| Formula | Space group | Functional | ρ [g/cm³] | Cohesive energy [eV/atom] |
|---|---|---|---|---|
| Li5AgAs2 | I-42d, no. 122 | r2SCAN+rVV10 | 4.15 | 2.82 |